Simulation summary

According to HSE06 hybrid DFT, InAs3O9 (P-6c2) has a calculated energy band gap of 4.53 eV.
At the an optimally tuned hybrid with spin-orbit coupling level, RuOs3P8 (P2/m) shows a calculated energy band gap of 0.95 eV.
According to HSE06 hybrid DFT, calcite-type AlBO3 (R-3c) has a calculated energy band gap of 7.96 eV.
According to HSE06 hybrid DFT, CsIr(SO4)2 (R-3) has a calculated energy band gap of 4.36 eV.